Calculated properties

When zinc pyrophosphate [C2, #5] is calculated with DFT (r2SCAN), the closest P–O contact distance is 1.50 Å and the closest Zn–O contact distance is 1.88 Å. When Ba3SnO5 [I4/mcm] is calculated with hybrid DFT (HSE06), the theoretical electronic band gap is 2.90 eV. We ran r2SCAN+rVV10 on FrTaCl6 [C2/c, #15] and found that its heat of formation is -1.91 eV atom⁻¹. When BaCe2O4 [Pnma, #62] is calculated with hybrid DFT (HSE06), the theoretical minimum vertical gap between the valence and conduction bands is 2.08 eV. We ran r2SCAN+rVV10 on GdAuSnTe3 [Cmcm] and found that its mean atomic volume is 29.0 Å3/atom. When Y2Mg2Cu15 [R-3m, #166] is calculated with DFT (r2SCAN), the hyperbolic bandwidth is 0.00 eV and the absorptive part ε2 of the interband dielectric function averaged from 800 to 2500 nm is 42. We ran DFT (r2SCAN) on MgAg6Sn2 [P42/mnm, #136] and found that its Im ε_inter at ħω = 0.5 eV is 102, its Im ε_inter at ħω = 0.75 eV is 66, its Im ε_inter at ħω = 1 eV is 48, its Im ε_inter at ħω = 1.25 eV is 32, its Im ε_inter at ħω = 1.5 eV is 28 and its Im ε_inter at ħω = 2 eV is 18. When Cu2NiTi3S8 [R-3m, #166] is calculated with DFT (r2SCAN), the net spin moment is 0.00 μB/atom. When K2SrMgBi2 [Pmc21, #26] is calculated with r2SCAN+rVV10, the average atomic basin volume of potassium from Bader analysis is 24.3 Å^3, the average atomic basin volume of strontium from Bader analysis is 22.4 Å^3, the average atomic basin volume of magnesium from Bader analysis is 9.9 Å^3 and the average atomic basin volume of bismuth from Bader analysis is 64.7 Å^3. We ran DFT (r2SCAN) on MgZn5 [Cmmm, #65] and found that its average atomic basin volume of magnesium from Bader analysis is 5.8 Å^3 and its average atomic basin volume of zinc from Bader analysis is 17.0 Å^3. When Ti3C2P [P63/mmc, #194] is calculated with DFT (r2SCAN), the Ti 3d partial density of states at the Fermi level per eV per Ti atom is 0.60, the C 2p partial density of states at the Fermi level per eV per C atom is 0.085 and the P 3p partial density of states at the Fermi level per eV per P atom is 0.24. We ran DFT (r2SCAN) on La4N2S3 [Pnnm, #58] and found that its stiffness matrix element C11 is 43.6 GPa, its stiffness matrix element C12 is 51.7 GPa, its stiffness matrix element C13 is 44.7 GPa, its stiffness matrix element C22 is 143 GPa, its stiffness matrix element C23 is 64.4 GPa and its stiffness matrix element C33 is 147 GPa. We ran DFT (r2SCAN) on Li6Sr3Nb2O11 [Pmma] and found that its pressure coefficient of the band gap dE_g/dP is 5.4 meV/GPa, its theoretical hydrostatic deformation potential of the gap (dE_g/dlnV) is -0.55 eV, its theoretical volume deformation potential of the minimum direct band gap is -1.24 eV and its modulus of hydrostatic compression is 102 GPa. When CsK2TeCl [Cmcm, #63] is calculated with r2SCAN+rVV10 shifted to the HSE06 gap, the theoretical offset of the absorption onset above the band gap is 0.27 eV, the energy at which direct absorption first reaches 10 per micrometre is 4.07 eV, the optical absorption coefficient for vertical transitions at a wavelength of 589 nm is 0.00 per μm and the ideal PCE at 0.5 μm absorber thickness (direct transitions only) is 5.9 %. We ran r2SCAN+rVV10 on YAuSb [P3m1, #156] and found that its L* is 73, its a* (CIELAB colour) is -3, its CIELAB b* is 3 and its chroma C* is 4. We ran r2SCAN+rVV10 on Ag4IBr3 [I-42m] and found that its in-plane (ab) hole effective mass is 1.1 m_0 and its hole effective mass along [001] is 1.1 m_0.